compound & system & method & remark & result \\
\hline
AlN(0001), with NH2 on three in four of the top Al atoms and NH3 on the rest & one impact of a neutral 25 eV Ar atom, incident along the normal, aimed at a point 0.1 Å from the highest Al atom, on a line that passes 0.75 Å from H 0.6 Å above the top and 0.90 Å from H 0.5 Å above the top, slab at 0 K, depths below the host's highest atom, negative above it & r²SCAN molecular dynamics & one trajectory, not a mean & projectile–nearest-atom separation at 96.9 fs 2.05 Å; projectile–nearest-atom separation at 127.6 fs 2.14 Å; projectile–nearest-atom separation at 150.6 fs 2.20 Å; projectile–nearest-atom separation at 187.1 fs 2.53 Å; projectile–nearest-atom separation at 203.1 fs 2.95 Å \\
gas-phase dissociative electron attachment e⁻ + Co(CO)(NO)(NMe3) → Co(CO)(NO)⁻ + NMe3 & - & r²SCAN-D4//ωB97X-D3(BJ) & not checked against measurements & thermodynamic threshold (T = 0 K) -0.07 eV \\